[r2SCAN] a-InGaZnO4 (low density, 4.75 g/cc), O atom (bonded to 2 In and 1 Ga; 3.21 Å from the defect) at interstitial H (charge +1; as a hydroxyl; nearest metals Ga at 2.5 Å, In at 2.8 Å, In at 2.9 Å, In at 3.0 Å and In at 3.0 Å) (remark: such values missed their lab check; a learned potential made the glass; includes a lasting rearrangement of the glass): quadrupole coupling C_Q of ¹⁷O = 3.24 MHz, field-gradient asymmetry η = 0.43